DFT results

Formula, Space group, Case, Functional, Remark, Result
La₂PdCu₃Zn₄ intermetallic, P-4m2, -, r2SCAN, -, resistivity times mean free path along worst axis 26.0 ×10⁻¹⁶ Ω m²
Bi₂OS₂, Ibam, -, r2SCAN + spin-orbit coupling, -, valence spin splitting 0.00 meV; valence spin splitting coefficient α 0.00 eV Å; conduction spin splitting 0.00 meV; conduction spin splitting coefficient α 0.00 eV Å
Sr2IrInC, P4/mmm, -, r2SCAN, -, plasma frequency 4.20 eV; rms Fermi velocity 6.37 ×10⁵ m/s; resistivity times mean free path 19.0 ×10⁻¹⁶ Ω m²; lowest plasma frequency 4.16 eV; highest plasma frequency 4.28 eV; resistivity times mean free path along best axis 18.0 ×10⁻¹⁶ Ω m²
InVF₂ (indium vanadium fluoride), R-3m, -, r2SCAN+U+rVV10, -, interband ε2 (0.5 eV) 12; interband ε2 (0.75 eV) 13; interband ε2 (1 eV) 8.7; interband ε2 (1.25 eV) 3.0; interband ε2 (1.5 eV) 2.0; interband ε2 (2 eV) 1.1
C₁₀H₁₁CdNO₈, P-1, -, HSE06, -, calculated band gap 3.77 eV
Hf₂ZrS (hafnium zirconium sulfide), Cmcm, -, r2SCAN, -, mean Bader basin volume (Hf) 19.4 Å³; mean Bader basin volume (Zr) 17.4 Å³; mean Bader basin volume (S) 19.7 Å³
NbSSe, P6₃mc, -, r2SCAN+rVV10, -, formation energy -1.12 eV/atom
Y4Cu6MnS10, P-1, -, r2SCAN, -, elastic constant (C45) -2.7 GPa; elastic constant (C46) -5.5 GPa; elastic constant (C56) 2.8 GPa
La2Ni4InSb3, P-4m2, 121Sb Mössbauer spectrum, r2SCAN, -, mean isomer shift against InSb 2.04 mm/s
TaFeNiAl intermetallic, F-43m, -, r2SCAN, -, interband ε2 (3 eV) 19; interband ε2 (5 eV) 11
zircon-type AsErO₄, -, -, r2SCAN shifted to the HSE06 gap, 4f levels left out, onset of direct absorption at 1 per μm 6.41 eV; calculated onset above band gap 0.35 eV; onset of direct absorption at 10 per μm 7.23 eV; direct absorption at 589 nm 0.00 per μm; efficiency of an ideal solar cell 0.5 μm thick by direct absorption 0.0 %
BaAg₂CrS₄ (barium silver chromium sulfide), I222, -, r2SCAN, -, energy above hull 73 meV/atom; cohesive energy 3.84 eV/atom; density 4.72 g/cm³
Na4Ce3HoS8, R-3m, -, r2SCAN, 4f levels left out, calculated band gap 0.73 eV
Br₄Cl₂K₂Pd, C2/m, -, r2SCAN+rVV10, -, quadrupole coupling size (Br) 408 MHz; highest NQR line (Br) 204 MHz; field gradient Vzz (Cl) 25.9 ×10²¹ V/m²; field gradient's asymmetry (Cl) 0.01; quadrupole coupling size (Cl) 51.2 MHz; highest NQR line (Cl) 25.6 MHz
K₂NO₂P, Cmcm, -, r2SCAN, -, formation energy -1.81 eV/atom
YMgPd₅As₂ (yttrium magnesium palladium arsenide), P4/mmm, -, r2SCAN, "metallic, and in good metals electrons carry most of the heat", bulk over shear modulus 3.74; longitudinal sound speed 4.49 km/s; transverse sound speed 2.00 km/s; mean sound speed 2.25 km/s; Debye temperature 261 K; minimum lattice thermal conductivity 0.72 W/(m K)
Ta₃AlC (tantalum aluminum carbide), Cmcm, -, r2SCAN, -, elastic constant (C44) 113 GPa; elastic constant (C55) 125 GPa; elastic constant (C66) 175 GPa
C4H4CdN4O6, P21/c, -, r2SCAN+rVV10 shifted to the HSE06 gap, -, refractive index at 589 nm (along b) 1.66; refractive index at 589 nm (along c) 1.74; refractive index at 589 nm (perpendicular to the bc plane) 1.81
C₁₃H₁₇NO₄, P-1, -, r2SCAN+rVV10, -, field gradient Vzz (N) -9.81 ×10²¹ V/m²; field gradient's asymmetry (N) 0.26; quadrupole coupling size (N) 4.85 MHz; highest NQR line (N) 3.96 MHz
AlAsGa₂Te₃, Cm, -, r2SCAN+rVV10, -, bulk over shear modulus 1.62; longitudinal sound speed 3.91 km/s; transverse sound speed 2.28 km/s; mean sound speed 2.52 km/s; Debye temperature 246 K; minimum lattice thermal conductivity 0.51 W/(m K)
SbCl2F5, P-1, 121Sb Mössbauer spectrum, r2SCAN+rVV10, -, isomer shift against InSb (Sb) 8.97 mm/s; quadrupole coupling (Sb) -15.69 mm/s; field gradient Vzz (Sb) 35.8 ×10²¹ V/m²; field gradient's asymmetry (Sb) 0.07
Sc₃Mg₂Pd₂ intermetallic, C2/m, -, r2SCAN, -, "electrons per atom (filled shells, Sc 3d) 1.9; band centre from the Fermi level (filled shells, Sc 3d) -1.71 eV; electrons per atom (filled shells, Pd 4d) 9.3; band centre from the Fermi level (filled shells, Pd 4d) -3.83 eV"
Bi₂Ge₃S₆, R3m, -, r2SCAN+rVV10, -, absorption of a small sphere in water (400 to 700 nm) 8.0 μm²/μm³; absorption of a small sphere in water (700 to 1350 nm) 2.6 μm²/μm³
CsAl₃S₅ (cesium aluminum sulfide), P2₁/c, -, r2SCAN+rVV10, -, energy above hull 0.0 meV/atom; cohesive energy 4.46 eV/atom; density 2.67 g/cm³